First-principles data

Formula  Symmetry  System  Method  Remark  Result
hexagonal Ti5Si3  -  -  PBEsol  not checked against measurements  squared Drude plasma frequency (ħω_p)² along a 4.90 eV²; (ħω_p,c)² 9.23 eV²
Cu at the Σ13 (510)[001] STGB in bcc Mo  -  0.76 nm² per solute atom  RPBE  only its sign in r2SCAN was checked against measurements  ΔW_sep per solute atom (Rice-Wang), solute at the most stable site of either fracture surface, negative for embrittlement -0.96 eV
O-terminated TiN(111) (1 ML of O on the sites of the next N layer, with H on one third of the O atoms)  -  surface O atom (bonded to 3 Ti, and to Al of the adsorbate; level with the adsorbate-free surface's top heavy atom) beside intact adsorbed AlMe3, at a coverage of 1.08/nm²  r2SCAN ΔSCF on r2SCAN+rVV10 geometries  its lab check passed, but had no case like this; an idealized termination  O 1s core-level binding energy relative to EF (calibrated against one experimental peak) 530.85 eV
MoO2Cl2 adsorbed on Si-terminated tetragonal MoSi2(112) precovered with 8.1 Cl per nm²  -  1.24 nm² cell  rev-vdW-DF2  the surface itself rearranges; the layer rearranges into a higher form than its reference, and a lower one may exist; it may split as it lands; the layer has a lower arrangement that the search missed; may include a further rebuilding of the surface  minimum adsorbate–surface Mo–Si distance 2.52 Å; shortest bond from adsorbate Mo to surface Mo 3.06 Å; minimum adsorbate–surface Cl–Si distance 2.19 Å; minimum adsorbate–surface O–Si distance 1.69 Å; minimum adsorbate–surface O–Mo distance 2.11 Å; maximum Mo–Cl bond distance in the adsorbate 2.61 Å
fluorine interstitial in low-density a-InGaZnO4 with a density of 5.53 g cm⁻³  -  charge -1, as a fluoride ion, with F bonded to Zn at 1.97 Å, In at 2.29 Å, Zn at 2.38 Å  r2SCAN  a learned potential made the glass  highest harmonic vibrational frequency of the defect atoms (host fixed) 376 1/cm; Bader effective charge of that F -0.79 e
amorphous SiO2 with 4.1 OH/nm²  -  band of the Si-O stretch of OH bonded to Si (mixed with the motion of the slab's own bonds; bend of OH bonded to Si; the higher in wavenumber of 2 such; 3 modes per cell) at the reacting site after the step O-H* + O-MoCl4* → (O)2MoCl3* + HCl (earlier: MoCl5 binds at O-H and loses Cl as HCl), computational cell 1.5 nm² in area  rev-vdW-DF2  such values missed their lab check in r2SCAN+rVV10; one small patch, and a learned potential made the glass; the product may have lower forms  intensity-weighted harmonic frequency ΣI_iω_i/ΣI_i 952 1/cm
Ru(0001) surface with a 1/4 ML p(2×2) oxygen adlayer in hcp hollow sites  -  surface Ru atom (bonded to 9 Ru, and to S of the adsorbate; 1.2 Å below the adsorbate-free surface's top heavy atom; one of 2 alike) beside the adsorbed product of the step H2S → SH* + H* (H2S dissociates at a bond to H), at a coverage of 0.99/nm²  RPBE ΔSCF on r2SCAN+rVV10 geometries  the product may have lower forms  Ru 3d5/2 core-level binding energy relative to EF (calibrated against one experimental peak) 279.70 eV; Ru 3d5/2 core-level shift with respect to the substrate line -0.29 eV
substrate-free HfO2 film 5 cation layers thick, cut parallel to the (101) plane of the tetragonal P42/nmc crystal  -  indices referred to a 3.6 × 3.6 × 5.2 Å cell, 4 O adsorbed as peroxide per 45 Å² surface cell on each side  r2SCAN+rVV10  not checked against measurements; the film left that phase as it relaxed, and what it became depends on the search; rough  triplet–singlet energy difference (positive when the singlet is lower) 3.7 eV
gas-phase OsOF2 fragmenting into OsF2 and atomic oxygen  -  -  B2GP-PLYP-D3(BJ)//ωB97X-D3(BJ)  not checked against measurements  energy required to break the bond at T = 0 K 5.82 eV
intermediate of the gas-phase ligand exchange NiCp2 + AlCl3 → NiCpCl + AlCpCl2  -  S = 1, with both the original and the newly formed bonds  ωB97M-V//ωB97X-D3(BJ)  not checked against measurements  ΔH_298 with respect to the isolated reactants -60.9 kJ/mol
clean Si(001)-2×1  -  gain peak (mostly the antisymmetric Si-H stretch of SiH2 bonded to Si) in the infrared difference spectrum (after less before, reacting groups only, field normal to the surface, 20 cm-1 line width) of the step Si2H6(g) → Si2H5* + H* (at the two atoms of one dimer (bare Si and bare Ge)), 2.4 nm² cell  r2SCAN+rVV10  the product may have lower forms  vibrational frequency in the harmonic approximation 2219 1/cm
CoSi  P213, #198  oxygen diffusing interstitially  r2SCAN+rVV10 on rescaled r2SCAN geometries  not checked against measurements  activation barrier for 3D migration neglecting zero-point vibrational energy 1.08 eV; 3D diffusion barrier with r2SCAN zero-point correction 1.04 eV
non-crystalline In–Ga–Zn oxide with [In]:[Ga]:[Zn] = 5:1:6  -  Ga atom (neighbours O at 1.82, 1.90, 1.94 and 1.96 Å; H at 1.78 Å; nearest metal Zn at 3.11 Å; 1.78 Å from the defect) at interstitial H (charge 0; as H on metal; nearest metals Ga at 1.8 Å, Zn at 2.6 Å, Zn at 2.7 Å, Ga at 2.7 Å and In at 3.1 Å)  HSE06 on r2SCAN geometries  a learned potential made the glass; this form is never the stable one in HSE06  s-channel spin population in the atom's projector augmented-wave sphere -0.007 electrons; np↑ − np↓ within the atomic PAW sphere 0.002 electrons; d spin density integrated over the atom's PAW sphere 0.022 electrons
Cu(100) slab, initially bare, with Br surface coverage of 7.9 atoms per square nanometre  -  periodic surface cell, 1.01 nm² in area  r2SCAN+rVV10  this method missed its lab check on level shifts  work function 5.06 eV; work function change relative to the unmodified surface 0.46 eV
LiPt7  Fm-3m, #225  -  RPBE  not checked against measurements  (ħω_p)² 43.7 eV²
gas-phase reaction SnMe3(NH2) → SnMe2(NH2) + Me  -  -  a collision-limit estimate on ωB97M-V//PBE0-D3(BJ)  not checked against measurements  log10 of the upper limit to the high-pressure-limit rate constant (s⁻¹) at 200 °C -13.2; log10 of the upper limit to the high-pressure-limit rate constant (s⁻¹) at 300 °C -7.7; log10 of the upper limit to the high-pressure-limit rate constant (s⁻¹) at 400 °C -3.9